Calculated properties

- orthorhombic Pt₂CuB in #63: r2SCAN meta-GGA mean atomic volume 12.4 A^3/atom
- monoclinic Sb₃AsTe₆ in #11: r²SCAN shifted to the HSE06 gap + spin-orbit coupling n∞ 5.32, high-frequency dielectric constant 28.3, 589 nm refractive index 4.69, birefringence in the long-wavelength limit 1.319, Δn at 589 nm 0.979, direct-transition absorption onset at α = 1 × 10⁴ cm⁻¹ 0.46 eV